First-principles data

H interstitial defect in the vicinity of the nitrided SiO2/4H-SiC{0001} polar-face interface, 1.5 Å into the amorphous SiO2 from interface 1, the Si face, (0001), of 4H-SiC against nitrided SiO2, bonded to 1 C at charge +2, bonded to 1 C at charge -1
functional: hybrid DFT (HSE06)
remark: one site in one model; shallow levels aren't counted; includes a wider rearrangement of the stack
equilibrium charge state for E_F = E_VBM of 4H-SiC: 1 e
stable charge state for E_F at the 4H-SiC conduction band minimum: -1 e